Calculated properties

- cubic CaSrSi (110) [#216], 5.2-Å-thick slab: MS-PBEl (remark: doubtful: it includes the strain energy of another functional's geometry) surface energy per unit area 0.56 J/m^2
- cubic ZnCoRuTa [#216]: DFT (r2SCAN) unit cell dimension a 6.010 angstrom, mass per unit volume 12.43 g/cm3, mean NN distance 2.603 angstrom, shortest interatomic distance d_min 2.603 angstrom
- tetragonal Pt₁₂Mg₃Ge [#123]: DFT (r2SCAN) electronic DOS in a window of about ±0.4 eV centered on the Fermi energy 0.666 states/eV per atom
- tetragonal BeLi₂GeSe₄ [#82]: HSE03 CBM effective mass 0.69 m0
- monoclinic TaPt₃TeSe₇ [#6], 2D form, 2L: DFT (LDA) electronic DOS in a window of about ±0.2 eV centered on the Fermi energy 0.383 states/eV per atom
- tetragonal Ag₃PdHf₂ [#99], neutral Ag-on-Hf antisite (next to 9 Ag and 1 Pd), calculated in a cell of 24 atoms: optPBE-vdW electronic DOS in a window of about ±0.4 eV centered on the Fermi energy 0.440 states/eV per atom
- rhombohedral GaCu₂NiSc₄ [#166], neutral Ni-on-Ga antisite, calculated in a cell of 32 atoms: BEEF-vdW electronic DOS in a window of about ±0.4 eV centered on the Fermi energy 0.762 states/eV per atom
- monoclinic Rb₂HOCl (010) [#11], 6.6-Å-thick slab: hybrid DFT (HSE06) calculated band gap 4.20 eV